DFT results

Crystal  Space group  observed  Theory  Calculated min. direct gap [eV]  Density ρ [g/cc]  E$_{hull}$ (compound itself excluded from the hull) [meV atom⁻¹]
BaCdSb2  Imm2  BaCdSb2 (SrZnBi2 type, I4/mmm): density 6.56 g/cm³ (single crystal, X-ray density, X-ray diffraction)  HSE06+D3  0.58  6.82  -31